First-principles data

[r²SCAN with a full core hole] amorphous InGaZnO4 of low density (5.53 g/cm³), O atom (of a hydroxyl; neighbours In at 2.18 Å (which has 5 O), In at 2.30 Å (5 O), In at 2.35 Å (6 O); H at 0.977 Å; 0.98 Å from the defect) at interstitial H (charge +1; as a hydroxyl; nearest metals In at 2.6 Å, In at 2.6 Å, In at 2.7 Å, Ga at 2.8 Å and Ga at 2.8 Å) (remark: such values missed their lab check; a learned potential made the glass; includes a lasting rearrangement of the glass): O K-edge onset energy relative to that of the same atom in the defect-free cell = 1.91 eV, O K-edge XAS centroid shift vs. the same atom in the defect-free structure = 0.93 eV